Formula, Symmetry, System, Method, Remark, ³¹P HFC Axx (principal value of smallest magnitude) [MHz], ³¹P principal hyperfine coupling constant (intermediate in magnitude) [MHz], ³¹P principal hyperfine coupling constant (largest in magnitude) [MHz]
cubic gallium phosphide, -, "Si–vacancy defect pair (SiGa–VGa), charge +1, spin 3/2, about Cs symmetry, nucleus: P with 4 Ga at 2.36 to 2.37 Å, 3.79 Å from the atom with the most spin", HSE06, the ground state is unsure; the isotropic part lacks core polarization, 6.61, 7.00, 25.9
3C-silicon carbide, -, "P–vacancy defect pair (PSi–VSi), 3C polytype, charge 0, spin 3/2, about Cs symmetry, nucleus: P with 4 C at 1.75 to 1.84 Å, part of the defect, 4.91 Å from the atom with the most spin", HSE06, the isotropic part lacks core polarization, -14.2, -14.7, -15.8
wurtzite gallium nitride, No. 186, "Li–P defect pair (LiGa–PN), charge -1, spin 1/2, about C3v symmetry, nucleus: P with 3 Ga at 2.24 Å and 1 Li at 2.37 Å, part of the defect and with the most spin", HSE06, the isotropic part lacks core polarization, 382, 382, 983
zircon-type hafnium silicate, -, "P–vacancy defect pair (PSi–VHf), charge 0, spin 1/2, about C1 symmetry, nucleus: P with 4 O at 1.50 to 1.56 Å, part of the defect, 4.4 Å from the atom with the most spin", HSE06, this charge is never the stable one; the isotropic part lacks core polarization, 0.39, -0.61, -0.68